Relaxed structures from a DFT study of a Ge dangling bond (backed by two Si and one Ge) near the interface of SiO2 on relaxed Si0.25Ge0.75(001)

They can include metastable forms and reference structures, such as a clean host or a free molecule. Learned potentials proposed many of the starting structures, and made any amorphous part.

A reaction's end (FGe70H4O72Si66, net moment 1 μB), relaxed in r2SCAN:
213
Lattice="11.2212 0 0 0 11.2212 0 0.0683 0.5976 30.4881" pbc="T T T"
O 10.578 5.565 0.104
O 11.139 0.318 0.349
O 3.576 11.125 0.441
Ge 6.676 1.177 0.5
Ge 1.673 7.425 0.476
O 5.374 9.3 0.459
Si 4.798 4.819 0.707
Si 6.684 6.38 0.716
Si 0.972 1.486 0.81
Si 10.084 10.374 0.819
Si 9.64 4.494 0.89
Si 5.886 8.369 1.712
Si 2.762 0.377 1.818
Ge 5.67 2.938 1.926
Ge 2.909 5.816 1.862
Ge 8.345 0.189 2.026
Ge 0.1 8.646 1.952
Ge 11.054 3.037 2.106
Ge 8.311 5.75 2.317
Ge 4.173 1.606 3.325
Ge 1.458 4.41 3.324
Ge 4.299 7.265 3.277
Ge 7.048 9.822 3.316
Ge 1.58 10.027 3.309
Ge 9.861 7.274 3.413
Ge 9.71 1.598 3.513
Ge 7.012 4.195 3.584
Ge 0.036 0.138 4.741
Si 2.827 3.01 4.749
Si 2.914 8.623 4.737
Ge 5.587 11.308 4.682
Ge 5.567 5.748 4.785
Ge 0.03 5.787 4.768
Si 8.477 8.615 4.817
Si 8.436 2.942 4.983
Ge 1.433 1.6 6.126
Ge 1.471 7.225 6.115
Ge 7.06 7.173 6.136
Si 4.228 9.975 6.148
Ge 6.994 1.489 6.182
Si 4.173 4.366 6.167
Si 9.859 4.385 6.194
Si 9.853 9.983 6.165
Ge 2.844 0.162 7.534
Ge 5.585 2.962 7.544
Ge 5.63 8.597 7.534
Ge 0.023 2.987 7.563
Ge 2.816 5.775 7.556
Ge 8.458 5.769 7.568
Ge 0.026 8.597 7.55
Ge 8.458 11.347 7.575
Ge 4.201 1.58 9.003
Ge 9.832 1.579 8.989
Ge 7.047 4.338 8.969
Ge 1.432 4.363 8.996
Ge 4.219 7.2 8.968
Ge 9.828 7.201 8.997
Ge 1.449 9.98 8.985
Ge 7.048 9.955 8.995
Si 2.837 2.996 10.387
Si 8.455 2.976 10.376
Ge 11.209 5.744 10.395
Ge 5.61 5.755 10.363
Si 2.851 8.595 10.377
Si 8.43 8.592 10.389
Ge 5.632 11.38 10.402
Ge 11.239 11.376 10.403
Si 4.209 4.37 11.745
Ge 1.443 7.171 11.739
Si 9.802 9.965 11.735
Ge 1.456 1.609 11.784
Ge 7.072 1.603 11.793
Si 9.808 4.334 11.766
Ge 7.024 7.183 11.76
Si 4.233 9.965 11.752
Ge 8.414 5.726 13.139
Ge 11.173 8.545 13.084
Ge 2.89 11.386 13.149
Ge 11.235 3.013 13.194
Ge 5.62 3.055 13.167
Ge 2.832 5.733 13.165
Ge 5.582 8.573 13.183
Ge 8.488 11.377 13.183
Ge 1.381 9.955 14.419
Ge 4.308 1.598 14.592
Ge 9.862 1.603 14.636
Ge 9.823 7.09 14.55
Ge 4.141 7.178 14.627
Ge 7.082 9.929 14.563
Ge 1.449 4.366 14.665
Ge 6.979 4.466 14.67
Si 8.51 8.545 15.924
Si 2.66 8.582 15.901
Si 8.393 2.998 15.953
Ge 0.097 11.348 15.967
Ge 5.744 11.362 15.998
Ge 11.252 5.814 16.116
Ge 5.576 5.936 16.15
Si 2.705 2.995 16.264
Ge 3.788 10.322 17.038
Si 10.315 9.513 17.109
Si 2.072 0.802 17.155
Si 0.837 7.831 17.248
Si 7.215 1.534 17.335
H 1.684 3.494 17.29
Si 4.307 4.336 17.438
Si 7.071 7.41 17.425
Ge 9.824 4.237 17.464
F 10.839 2.922 18.074
O 8.42 0.877 18.264
O 7.771 6.297 18.379
O 6.501 8.561 18.464
H 4.002 9.948 18.5
Si 5.583 2.671 18.552
O 3.414 5.117 18.62
O 9.896 9.927 18.652
O 1.907 0.788 18.814
O 1.042 7.707 18.896
O 4.405 1.61 18.994
Si 8.882 5.531 19.266
Si 9.021 11.082 19.374
O 0.926 5.22 19.643
Si 2.97 1.583 19.744
Si 2.416 4.627 19.805
O 9.973 6.618 19.785
O 2.343 3.044 19.907
O 6.297 3.167 19.922
Si 0.358 6.703 19.969
Si 6.665 9.166 19.963
O 7.72 10.382 20.053
O 9.981 0.618 20.456
O 5.221 9.694 20.509
O 8.151 4.885 20.563
Si 6.717 4.267 21.009
O 7.157 8.001 20.998
O 5.559 5.392 21.053
O 3.235 0.974 21.202
O 2.949 5.137 21.238
O 3.986 7.505 21.279
O 0.695 7.163 21.476
Si 4.22 5.973 21.735
Si 4.433 8.986 21.748
Si 10.575 11.471 21.928
O 3.138 9.815 22.223
O 10.065 9.957 22.153
O 0.966 11.454 22.174
O 6.861 3.495 22.407
Si 2.573 11.334 22.384
Si 6.952 7.98 22.61
O 5.556 8.773 22.928
O 9.924 1.247 23.017
Si 0.527 6.912 23.061
O 6.915 6.462 23.152
O 4.255 5.844 23.347
O 11.035 5.497 23.377
O 8.168 8.665 23.375
Si 9.683 9.15 23.486
O 10.78 8.012 23.717
O 3.1 0.641 23.823
O 1.952 7.003 23.801
Si 6.583 3.047 23.927
O 5.196 2.24 24.073
Si 9.341 1.96 24.342
O 9.843 3.472 24.339
O 7.728 1.992 24.355
Si 3.22 6.309 24.505
Si 10.148 5.006 24.636
Si 7.189 5.924 24.662
O 6.597 4.417 24.815
O 8.792 5.863 24.842
O 9.685 10.092 24.763
Si 4.086 1.383 24.875
O 2.793 5.01 25.349
O 3.928 7.392 25.469
O 9.839 1.236 25.705
O 3.186 2.434 25.701
O 6.53 6.993 25.7
O 4.772 11.585 25.949
O 10.991 5.139 26.002
Si 10.243 10.92 25.991
O 0.636 10.783 26.111
Si 3.221 3.876 26.406
Si 5.201 7.596 26.446
O 5.239 9.163 26.874
O 4.665 4.195 27.055
Si 4.523 10.588 27.216
O 9.593 10.303 27.342
O 2.917 10.433 27.378
Si 1.436 11.03 27.503
O 2.199 3.852 27.631
Si 10.742 5.08 27.589
O 1.338 1.382 27.819
O 5.028 6.714 27.795
O 9.237 5.586 27.937
O 10.951 3.561 28.157
Si 5.249 5.159 28.207
O 6.81 4.752 28.328
O 0.588 6.101 28.27
Si 1.188 2.872 28.395
Si 10.303 9.757 28.688
O 0.643 10.229 28.67
O 5.051 11.175 28.652
O 10.34 8.158 28.867
Si 8.079 5.431 29.053
Si 0.181 7.085 29.497
O 4.524 4.956 29.64
H 7.429 2.324 29.744
O 7.541 6.831 29.723
O 9.492 10.396 29.925
O 1.573 2.848 29.957
O 8.677 4.477 30.24
Si 5.103 11.344 30.288
H 2.747 9.046 30.439

A reaction's end (FGe70H4O72Si66, net moment 1 μB), relaxed in r2SCAN:
213
Lattice="11.2212 0 0 0 11.2212 0 0.0683 0.5976 30.4881" pbc="T T T"
O 10.6 5.547 0.108
O 11.149 0.322 0.353
O 3.582 11.13 0.44
Ge 6.684 1.176 0.5
Ge 1.683 7.424 0.479
O 5.378 9.303 0.462
Si 4.804 4.822 0.711
Si 6.689 6.384 0.721
Si 0.979 1.493 0.815
Si 10.092 10.378 0.822
Si 9.644 4.491 0.89
Si 5.891 8.373 1.715
Si 2.771 0.381 1.818
Ge 5.68 2.939 1.925
Ge 2.916 5.816 1.868
Ge 8.353 0.189 2.03
Ge 0.11 8.647 1.953
Ge 11.055 3.036 2.114
Ge 8.32 5.754 2.317
Ge 4.184 1.607 3.326
Ge 1.465 4.409 3.329
Ge 4.308 7.265 3.282
Ge 7.056 9.822 3.32
Ge 1.59 10.028 3.311
Ge 9.872 7.274 3.415
Ge 9.717 1.595 3.521
Ge 7.023 4.195 3.584
Ge 0.046 0.135 4.745
Si 2.924 8.624 4.741
Ge 5.596 11.308 4.686
Si 2.838 3.008 4.752
Ge 5.579 5.747 4.787
Ge 0.039 5.787 4.773
Si 8.487 8.613 4.82
Si 8.444 2.942 4.987
Ge 1.446 1.597 6.129
Ge 1.482 7.225 6.12
Ge 7.072 7.169 6.139
Ge 7.004 1.489 6.187
Si 4.185 4.364 6.169
Si 9.869 4.383 6.199
Si 4.239 9.974 6.153
Si 9.865 9.98 6.168
Ge 2.854 0.158 7.541
Ge 5.596 2.96 7.55
Ge 5.643 8.594 7.535
Ge 0.038 2.985 7.564
Ge 2.829 5.773 7.559
Ge 8.468 5.766 7.575
Ge 0.037 8.595 7.557
Ge 8.471 11.345 7.577
Ge 4.212 1.579 9.008
Ge 9.85 1.576 8.987
Ge 7.059 4.333 8.98
Ge 1.447 4.361 9
Ge 4.233 7.196 8.97
Ge 9.841 7.196 9.002
Ge 1.462 9.974 8.996
Ge 7.061 9.951 8.995
Si 2.851 2.996 10.395
Si 8.479 2.968 10.377
Ge 11.224 5.739 10.4
Ge 5.619 5.752 10.371
Si 2.866 8.584 10.384
Si 8.444 8.588 10.39
Ge 0.032 11.376 10.409
Ge 5.646 11.375 10.399
Si 9.814 9.963 11.736
Ge 1.47 1.611 11.793
Ge 7.092 1.596 11.782
Si 9.83 4.326 11.774
Si 4.219 4.369 11.761
Ge 1.46 7.158 11.752
Ge 7.039 7.179 11.765
Si 4.246 9.96 11.75
Ge 5.664 3.052 13.148
Ge 8.435 5.72 13.14
Ge 11.19 8.546 13.081
Ge 2.911 11.382 13.143
Ge 11.249 3.007 13.216
Ge 2.834 5.718 13.199
Ge 5.597 8.572 13.183
Ge 8.492 11.364 13.181
Ge 1.397 9.958 14.417
Ge 9.845 7.088 14.547
Ge 4.349 1.602 14.562
Ge 9.851 1.597 14.634
Ge 4.151 7.187 14.629
Ge 7.095 9.915 14.577
Ge 1.456 4.344 14.724
Ge 7.013 4.455 14.674
Si 8.516 8.519 15.932
Si 2.675 8.597 15.914
Si 2.898 2.868 16.029
Si 8.441 3.013 15.992
Ge 0.088 11.344 15.956
Ge 5.764 11.369 15.987
Ge 11.253 5.816 16.144
Ge 5.587 5.923 16.13
Ge 3.779 10.376 17.025
Si 2.049 0.864 17.116
Si 10.315 9.505 17.111
Si 7.228 1.537 17.339
Si 4.306 4.28 17.35
Si 0.849 7.842 17.256
Si 7.061 7.394 17.438
Ge 9.891 4.235 17.48
O 8.439 0.87 18.256
O 6.47 8.566 18.445
Si 5.583 2.679 18.543
O 3.346 5.04 18.494
O 7.714 6.308 18.451
H 3.977 10.034 18.498
O 9.888 9.909 18.654
O 1.872 0.815 18.781
O 1.047 7.732 18.907
O 4.362 1.675 19.014
Si 8.884 5.529 19.25
Si 9.009 11.065 19.374
O 0.929 5.247 19.619
Si 2.923 1.599 19.73
Si 2.41 4.641 19.744
O 9.969 6.628 19.767
O 2.202 3.049 19.865
O 6.272 3.21 19.909
Si 6.637 9.167 19.946
Si 0.348 6.724 19.967
O 7.69 10.385 20.031
O 9.962 0.605 20.451
O 5.193 9.699 20.488
O 8.183 4.859 20.557
H 0.744 2.931 20.797
Si 6.732 4.288 21.003
O 5.6 5.444 21.044
O 7.132 8.015 20.992
O 3.154 1.021 21.2
O 3.016 5.102 21.152
O 3.954 7.513 21.261
F 0.056 2.883 21.436
O 0.7 7.144 21.479
Si 4.236 5.984 21.706
Si 4.404 8.996 21.729
Si 10.542 11.49 21.94
O 10.057 9.956 22.14
O 3.114 9.838 22.19
O 0.929 11.445 22.216
O 6.84 3.51 22.401
Si 2.534 11.347 22.391
Si 6.93 8.005 22.605
O 5.521 8.783 22.912
O 9.823 1.185 23.05
Si 0.508 6.896 23.063
O 6.905 6.491 23.156
O 4.223 5.837 23.314
O 11.035 5.475 23.38
O 8.133 8.713 23.366
Si 9.666 9.154 23.471
O 10.73 7.983 23.688
O 3.092 0.641 23.82
O 1.929 7.006 23.811
Si 6.55 3.074 23.925
O 5.165 2.26 24.06
Si 9.299 1.948 24.365
O 7.688 2.032 24.388
O 9.855 3.441 24.358
Si 3.211 6.31 24.491
Si 10.144 4.981 24.634
Si 7.181 5.939 24.66
O 6.547 4.448 24.805
O 8.781 5.834 24.828
O 9.701 10.061 24.772
Si 4.072 1.39 24.874
O 2.802 5.014 25.348
O 3.94 7.393 25.439
O 9.781 1.213 25.728
O 3.17 2.434 25.706
O 6.541 7.013 25.706
O 4.767 11.593 25.944
O 10.982 5.138 26.002
Si 10.227 10.907 25.999
O 0.623 10.807 26.119
Si 3.216 3.878 26.408
Si 5.199 7.602 26.436
O 5.224 9.168 26.868
O 4.659 4.184 27.065
Si 4.516 10.596 27.213
O 9.586 10.275 27.348
O 2.909 10.448 27.376
Si 1.427 11.041 27.51
O 2.189 3.861 27.631
Si 10.738 5.087 27.588
O 1.333 1.39 27.84
O 5.014 6.712 27.779
O 9.235 5.596 27.939
O 10.945 3.571 28.167
Si 5.244 5.162 28.205
O 6.808 4.761 28.326
O 0.587 6.11 28.263
Si 1.182 2.884 28.404
Si 10.302 9.751 28.697
O 0.641 10.226 28.672
O 5.05 11.176 28.65
O 10.338 8.155 28.896
Si 8.077 5.438 29.053
Si 0.189 7.081 29.503
O 4.526 4.968 29.643
H 7.442 2.322 29.745
O 7.539 6.838 29.725
O 9.495 10.404 29.931
O 1.572 2.865 29.966
O 8.675 4.484 30.241
Si 5.107 11.345 30.286
H 2.757 9.044 30.441

A reaction's end (FGe70H4O72Si66, net moment 1 μB), relaxed in r2SCAN:
213
Lattice="11.2212 0 0 0 11.2212 0 0.0683 0.5976 30.4881" pbc="T T T"
O 10.587 5.557 0.103
O 11.144 0.322 0.353
O 3.579 11.129 0.44
Ge 6.681 1.177 0.502
Ge 1.678 7.426 0.479
O 5.376 9.303 0.463
Si 4.801 4.821 0.712
Si 6.686 6.384 0.721
Si 0.976 1.491 0.815
Si 10.089 10.378 0.825
Si 9.642 4.494 0.89
Si 5.889 8.373 1.717
Si 2.768 0.381 1.819
Ge 5.677 2.939 1.928
Ge 2.913 5.818 1.868
Ge 8.35 0.191 2.032
Ge 0.106 8.648 1.956
Ge 11.055 3.039 2.111
Ge 8.317 5.753 2.319
Ge 4.18 1.607 3.328
Ge 1.463 4.411 3.33
Ge 4.305 7.266 3.283
Ge 7.053 9.823 3.321
Ge 1.588 10.029 3.312
Ge 9.868 7.275 3.416
Ge 9.716 1.598 3.52
Ge 7.02 4.196 3.587
Ge 0.044 0.138 4.745
Si 2.921 8.626 4.742
Ge 5.593 11.31 4.688
Si 2.835 3.01 4.754
Ge 5.575 5.748 4.789
Ge 0.036 5.789 4.774
Si 8.485 8.615 4.822
Si 8.443 2.944 4.989
Ge 1.443 1.599 6.131
Ge 1.479 7.227 6.121
Ge 7.069 7.172 6.141
Ge 7.002 1.491 6.189
Si 4.181 4.367 6.172
Si 9.866 4.386 6.2
Si 4.236 9.976 6.154
Si 9.862 9.983 6.169
Ge 2.852 0.161 7.544
Ge 5.64 8.597 7.537
Ge 0.035 2.988 7.566
Ge 5.594 2.963 7.552
Ge 2.826 5.776 7.561
Ge 8.465 5.769 7.577
Ge 0.035 8.598 7.558
Ge 8.469 11.348 7.579
Ge 4.21 1.581 9.011
Ge 9.847 1.58 8.989
Ge 7.055 4.337 8.982
Ge 1.444 4.364 9.002
Ge 4.23 7.2 8.973
Ge 9.838 7.2 9.003
Ge 1.459 9.977 8.998
Ge 7.058 9.955 8.997
Si 2.848 2.999 10.397
Si 8.475 2.973 10.379
Ge 11.221 5.743 10.402
Ge 5.614 5.755 10.374
Si 2.863 8.588 10.388
Si 8.44 8.592 10.392
Ge 0.03 11.381 10.411
Ge 5.644 11.379 10.402
Si 9.812 9.968 11.736
Ge 1.469 1.615 11.797
Ge 7.089 1.602 11.786
Si 9.825 4.332 11.775
Si 4.215 4.372 11.766
Ge 1.458 7.159 11.755
Ge 7.034 7.184 11.765
Si 4.243 9.965 11.755
Ge 8.428 5.727 13.14
Ge 11.191 8.554 13.079
Ge 11.246 3.014 13.215
Ge 5.657 3.053 13.153
Ge 2.83 5.72 13.207
Ge 5.592 8.574 13.186
Ge 2.912 11.39 13.15
Ge 8.49 11.37 13.183
Ge 1.396 9.963 14.417
Ge 9.841 7.101 14.539
Ge 4.345 1.612 14.578
Ge 9.857 1.599 14.633
Ge 4.146 7.19 14.637
Ge 7.088 9.923 14.576
Ge 1.453 4.339 14.732
Ge 6.998 4.464 14.672
Si 8.515 8.533 15.925
Si 2.674 8.605 15.915
Si 2.89 2.87 16.049
Si 8.414 3.002 15.966
Ge 0.096 11.353 15.954
Ge 5.758 11.366 15.994
Ge 0.038 5.848 16.122
Ge 5.57 5.918 16.143
Ge 3.768 10.383 17.032
Si 2.038 0.875 17.141
Si 10.316 9.52 17.103
Si 7.213 1.546 17.338
Si 0.847 7.856 17.256
Si 4.269 4.298 17.386
Si 7.078 7.378 17.421
Ge 9.872 4.256 17.453
F 11.07 3.031 17.922
O 8.421 0.903 18.279
O 7.789 6.249 18.351
Si 5.562 2.676 18.546
O 3.303 5.084 18.503
O 6.507 8.522 18.468
H 3.985 10.014 18.496
O 9.896 9.939 18.644
O 1.882 0.805 18.8
O 1.034 7.732 18.908
O 4.385 1.623 19.006
Si 8.899 5.518 19.273
Si 9.014 11.085 19.371
O 0.89 5.243 19.63
Si 2.94 1.597 19.736
Si 2.374 4.632 19.756
O 9.955 6.643 19.791
O 2.292 3.053 19.871
O 6.282 3.194 19.904
Si 0.34 6.729 19.973
Si 6.663 9.153 19.956
O 7.713 10.375 20.035
O 9.971 0.611 20.463
O 5.219 9.69 20.493
O 8.147 4.891 20.568
H 10.513 3.361 20.819
Si 6.705 4.283 21
O 5.559 5.422 21.031
O 7.155 8.002 21.005
O 3.196 1.006 21.202
O 2.957 5.147 21.164
O 3.965 7.519 21.268
O 0.688 7.168 21.483
Si 4.208 5.983 21.704
Si 4.423 8.996 21.734
Si 10.559 11.463 21.937
O 3.132 9.833 22.202
O 10.052 9.947 22.159
O 0.949 11.451 22.186
O 6.829 3.508 22.398
Si 2.557 11.345 22.383
Si 6.937 7.986 22.615
O 5.539 8.781 22.92
O 9.901 1.234 23.024
Si 0.515 6.908 23.065
O 6.893 6.469 23.158
O 4.222 5.829 23.314
O 11.033 5.487 23.374
O 8.147 8.674 23.388
Si 9.667 9.144 23.494
O 10.754 7.996 23.72
O 3.09 0.641 23.823
O 1.937 7.004 23.811
Si 6.563 3.057 23.92
O 5.18 2.245 24.071
O 7.711 2.005 24.346
Si 9.323 1.958 24.346
O 9.844 3.463 24.342
Si 3.214 6.303 24.492
Si 10.143 4.999 24.634
Si 7.182 5.927 24.664
O 6.578 4.423 24.812
O 8.784 5.854 24.831
O 9.684 10.083 24.772
Si 4.076 1.383 24.877
O 2.799 5.007 25.346
O 3.94 7.385 25.443
O 9.807 1.23 25.711
O 3.177 2.431 25.707
O 6.536 6.996 25.711
O 4.767 11.584 25.947
O 10.984 5.14 26.001
Si 10.231 10.92 25.999
O 0.625 10.799 26.116
Si 3.219 3.875 26.409
Si 5.197 7.594 26.441
O 5.225 9.161 26.871
O 4.662 4.186 27.062
Si 4.516 10.588 27.216
O 9.586 10.299 27.349
O 2.909 10.442 27.377
Si 1.429 11.039 27.508
O 2.192 3.859 27.631
Si 10.738 5.088 27.589
O 1.332 1.389 27.828
O 5.011 6.71 27.787
O 9.233 5.594 27.936
O 10.947 3.571 28.162
Si 5.244 5.159 28.209
O 6.808 4.76 28.327
O 0.586 6.111 28.264
Si 1.183 2.882 28.401
Si 10.3 9.758 28.696
O 0.639 10.232 28.672
O 5.049 11.172 28.652
O 10.338 8.161 28.88
Si 8.077 5.438 29.054
Si 0.184 7.087 29.5
O 4.525 4.959 29.645
H 7.437 2.323 29.746
O 7.539 6.837 29.725
O 9.492 10.402 29.933
O 1.571 2.858 29.962
O 8.675 4.483 30.24
Si 5.105 11.345 30.288
H 2.751 9.045 30.439

A reaction's end (FGe70H4O72Si66, net moment 1 μB), relaxed in r2SCAN:
213
Lattice="11.2212 0 0 0 11.2212 0 0.0683 0.5976 30.4881" pbc="T T T"
O 10.6 5.546 0.108
O 11.147 0.322 0.35
O 3.581 11.13 0.439
Ge 6.683 1.178 0.5
Ge 1.683 7.425 0.482
O 5.379 9.304 0.46
Si 4.804 4.823 0.712
Si 6.689 6.385 0.722
Si 0.978 1.491 0.815
Si 10.09 10.378 0.818
Si 9.644 4.49 0.892
Si 5.891 8.375 1.716
Si 2.77 0.381 1.818
Ge 5.679 2.941 1.927
Ge 2.917 5.818 1.87
Ge 8.352 0.191 2.029
Ge 0.108 8.649 1.952
Ge 11.057 3.036 2.114
Ge 8.321 5.754 2.318
Ge 4.183 1.608 3.327
Ge 1.465 4.411 3.33
Ge 4.308 7.267 3.283
Ge 7.056 9.824 3.32
Ge 1.589 10.029 3.31
Ge 9.871 7.277 3.416
Ge 9.717 1.596 3.521
Ge 7.023 4.197 3.586
Ge 0.046 0.138 4.746
Si 2.923 8.627 4.741
Ge 5.597 11.311 4.687
Si 2.838 3.011 4.754
Ge 5.579 5.75 4.789
Ge 0.04 5.79 4.774
Si 8.488 8.617 4.821
Si 8.445 2.945 4.988
Ge 1.446 1.6 6.13
Ge 1.482 7.228 6.122
Ge 7.072 7.173 6.14
Ge 7.005 1.492 6.189
Si 4.185 4.368 6.172
Si 9.869 4.387 6.199
Si 4.238 9.978 6.153
Si 9.865 9.983 6.17
Ge 2.855 0.162 7.542
Ge 5.643 8.599 7.536
Ge 0.038 2.99 7.566
Ge 5.597 2.965 7.552
Ge 2.83 5.778 7.561
Ge 8.469 5.77 7.576
Ge 0.038 8.6 7.559
Ge 8.472 11.35 7.58
Ge 4.212 1.583 9.01
Ge 9.85 1.582 8.99
Ge 7.059 4.339 8.982
Ge 1.447 4.366 9.002
Ge 4.233 7.202 8.974
Ge 9.841 7.201 9.003
Ge 1.462 9.98 8.998
Ge 7.061 9.956 8.997
Si 2.851 3.001 10.396
Si 8.479 2.976 10.38
Ge 11.225 5.745 10.402
Ge 5.619 5.758 10.374
Si 2.867 8.592 10.389
Si 8.443 8.592 10.391
Ge 0.034 11.384 10.411
Ge 5.646 11.38 10.402
Si 9.814 9.97 11.734
Ge 1.473 1.618 11.798
Ge 7.09 1.604 11.784
Si 9.831 4.334 11.776
Si 4.218 4.374 11.763
Ge 1.461 7.164 11.754
Ge 7.039 7.186 11.768
Si 4.246 9.968 11.758
Ge 8.435 5.729 13.144
Ge 11.19 8.555 13.08
Ge 0.031 3.017 13.218
Ge 5.662 3.059 13.152
Ge 2.834 5.723 13.203
Ge 5.596 8.576 13.189
Ge 2.916 11.394 13.154
Ge 8.492 11.372 13.179
Ge 1.399 9.963 14.417
Ge 9.845 7.101 14.547
Ge 4.349 1.619 14.581
Ge 9.853 1.604 14.629
Ge 4.151 7.188 14.636
Ge 7.094 9.928 14.576
Ge 1.456 4.352 14.731
Ge 7.012 4.461 14.675
Si 8.515 8.534 15.93
Si 2.674 8.601 15.916
Si 8.449 3.022 15.986
Ge 0.091 11.355 15.952
Ge 5.769 11.375 15.997
Si 2.894 2.885 16.052
Ge 11.251 5.83 16.143
Ge 5.588 5.92 16.138
Ge 3.779 10.379 17.027
Si 2.048 0.869 17.124
Si 10.317 9.518 17.103
Si 7.229 1.561 17.341
Si 0.844 7.853 17.259
Si 4.293 4.304 17.387
Si 7.064 7.403 17.432
Ge 9.893 4.245 17.475
O 8.434 0.914 18.3
O 7.729 6.324 18.437
O 6.479 8.577 18.448
O 3.362 5.12 18.51
H 3.974 10.021 18.496
Si 5.562 2.664 18.551
O 9.898 9.937 18.653
O 1.87 0.809 18.787
O 1.018 7.757 18.912
O 4.393 1.586 18.985
Si 8.878 5.521 19.246
Si 8.999 11.066 19.371
O 0.937 5.262 19.579
Si 2.946 1.596 19.713
Si 2.409 4.649 19.739
O 2.328 3.066 19.794
O 9.962 6.613 19.785
O 6.235 3.176 19.934
Si 0.344 6.717 19.959
Si 6.64 9.162 19.952
O 7.704 10.377 20.05
H 10.238 2.287 20.352
O 9.965 0.621 20.472
F 10.515 3.169 20.53
O 8.134 4.87 20.536
O 5.201 9.7 20.497
Si 6.702 4.283 20.997
O 5.563 5.431 21.04
O 7.132 8.008 20.997
O 3.169 1.023 21.192
O 2.967 5.125 21.17
O 3.949 7.517 21.265
O 0.696 7.137 21.475
Si 4.207 5.982 21.706
Si 4.406 8.994 21.732
Si 10.556 11.443 21.965
O 10.045 9.928 22.137
O 3.119 9.84 22.195
O 0.939 11.448 22.198
O 6.837 3.518 22.402
Si 2.553 11.354 22.379
Si 6.922 7.989 22.608
O 5.52 8.776 22.919
O 9.874 1.21 23.034
Si 0.512 6.88 23.054
O 6.896 6.475 23.156
O 4.219 5.838 23.317
O 11.041 5.458 23.377
O 8.127 8.693 23.377
Si 9.658 9.124 23.478
O 10.728 7.962 23.688
O 3.089 0.649 23.816
O 1.926 7.003 23.814
Si 6.557 3.065 23.919
O 5.174 2.252 24.064
Si 9.31 1.946 24.358
O 7.7 2.011 24.355
O 9.854 3.441 24.366
Si 3.208 6.309 24.494
Si 10.145 4.983 24.636
Si 7.181 5.928 24.661
O 6.566 4.43 24.814
O 8.784 5.838 24.823
O 9.712 10.063 24.754
Si 4.074 1.389 24.874
O 2.798 5.011 25.35
O 3.936 7.391 25.444
O 9.785 1.202 25.716
O 3.175 2.434 25.707
O 6.537 7.002 25.705
O 4.765 11.587 25.942
O 10.983 5.143 26.003
Si 10.233 10.897 25.993
O 0.627 10.8 26.115
Si 3.218 3.877 26.41
Si 5.197 7.598 26.438
O 5.226 9.164 26.867
O 4.661 4.186 27.064
Si 4.517 10.592 27.213
O 9.588 10.262 27.337
O 2.91 10.445 27.377
Si 1.428 11.039 27.508
O 2.191 3.859 27.632
Si 10.739 5.088 27.59
O 1.329 1.388 27.832
O 5.015 6.712 27.782
O 9.235 5.597 27.939
O 10.946 3.571 28.163
Si 5.245 5.161 28.208
O 6.809 4.761 28.327
O 0.589 6.11 28.265
Si 1.182 2.881 28.403
O 5.051 11.175 28.649
Si 10.301 9.747 28.694
O 0.639 10.226 28.667
O 10.338 8.153 28.897
Si 8.078 5.439 29.055
Si 0.191 7.08 29.506
O 4.527 4.965 29.644
H 7.439 2.324 29.744
O 7.54 6.838 29.726
O 9.493 10.408 29.923
O 1.572 2.86 29.963
O 8.676 4.484 30.241
Si 5.107 11.346 30.286
H 2.755 9.044 30.438
